Calculated properties

molybdenum(IV) selenide, 2D sheet, in the unit cell of MoS₂
functional: DFT-PBEsol
mean distance to the nearest neighbour: 2.493 Å
height between the outermost atoms: 3.425 Å
mean distance from the Se site to its 3 nearest neighbours: 2.493 Å

monoclinic Tl₃AsSe₂S in Cm, under uniaxial strain of +1.6% in the [001] direction
functional: DFT (LDA)
calculated band gap: 0.23 eV

trigonal Cd₃S₂Se in P3m1, +1.5% (0001) biaxial strain
functional: DFT-PBE
volume: 27.5 Å³/atom

rhombohedral CdSrF₄ in R-3m
functional: PET-MAD-S 1.6 (machine-learned potential)
bulk modulus: 91 GPa

HfZr3C2Ge2 in Cmm2
functional: DFT-PBE
volume: 21.1 Å³/atom

hexagonal FeInZn₄O₇ in P6₃/mmc
functional: PBE+U
formation energy: -1.79 eV/atom

cubic TiZrBa₂O₆ in Fm-3m, at 7.5 GPa
functional: PET-MAD-S 1.6 (machine-learned potential)
volume: 13.2 Å³/atom

tetragonal ordered Cd₀.₅Zn₀.₅Cl₂ in I-4, -0.5% (100) biaxial strain
functional: DFT-PBEsol
lattice constant c: 10.48 Å
density: 3.201 g/cm³
mean distance to the nearest neighbour: 2.299 Å
shortest distance from Zn to its first shell of neighbours: 2.263 Å
longest distance from Zn to its first shell of neighbours: 2.264 Å

monoclinic Al₂In₄As₃Sb₃ in C2
functional: MACE-MPA-0 (machine-learned potential)
formation energy: -0.21 eV/atom

MnPbCl₂I₂, 2D sheet, ε_biax = +1.2% in plane
functional: revPBE
remark: doubtful
mean electron effective mass: 2.98 m_e

antiperovskite AlMn₃C in Pm-3m, in the unit cell of Mn₃ZnC
functional: PW91
density of states within about 0.2 eV of the Fermi level: 0.902 states/eV per atom
spin polarisation near the Fermi level: -39.66 %
largest spin moment on one atom: 1.418 μB
lab value: unstrained AlMn3C (perovskite type, Pm-3m): ordered moment 1.25 μB (for Mn)

rock salt strontium monoselenide
functional: GW (G0W0 from LDA)
calculated band gap: 3.50 eV
lab value: optical gap 3.73 eV (NaCl type, 300 K, absorption edge)

orthorhombic Sn₂ScCuO₆ in Amm2
functional: DFT (LDA)
volume: 12.6 Å³/atom

tetragonal Sn₅MgO₆ in P4mm, -1.2% (001) biaxial strain
functional: PBE+D3(BJ)
calculated smallest direct gap: 1.520 eV

Mn2PCl in P-6m2, on the lattice of Mn2AsCl
functional: hybrid DFT (HSE06)
calculated smallest direct gap: 2.348 eV
largest spin moment on one atom: 4.264 μB

ZnTa2O6 in P42/mnm
functional: MACE-MPA-0 (machine-learned potential)
bulk modulus: 182 GPa

orthorhombic Al₁₂CuRu in Amm2
functional: DFT (LDA)
density of states within about 0.4 eV of the Fermi level: 0.412 states/eV per atom

orthorhombic ZnCdSSe in Pmc2₁, under uniaxial strain of +2.4% in the [010] direction, other dimensions fixed
functional: DFT-PBEsol
mean distance to the nearest neighbour: 2.438 Å
shortest distance from Cd to its first shell of neighbours: 2.546 Å
longest distance from Cd to its first shell of neighbours: 2.628 Å

tetragonal Pb₂AsVO₆ in P4/mmm
functional: PET-OMat-S (machine-learned potential)
remark: without LO-TO splitting
highest zone-center phonon frequency: 493 cm-1

tetragonal AgTa₂ in I4/mcm
functional: DFT-PBE
density of states within about 0.2 eV of the Fermi level: 0.801 states/eV per atom

tetragonal SnSc₂BaO₆ in P4/mmm, in the unit cell of BaAl₂SnO₆
functional: DFT-PBEsol
density of states within about 0.2 eV of the Fermi level: 0.308 states/eV per atom

rhombohedral Zn₃CdSSe₃ in R3m
functional: DFT-PBEsol
remark: without LO-TO splitting
highest zone-center phonon frequency: 281 cm-1

WTeO6 in P4/mbm
functional: DFT-PBEsol
volume: 13.1 Å³/atom

tetragonal In₃P₂As in I-4m2, +0.8% (100) biaxial strain
functional: DFT-PBEsol
remark: doubtful: the gap is so narrow that the bands may be crossed or inverted
calculated smallest direct gap: 0.110 eV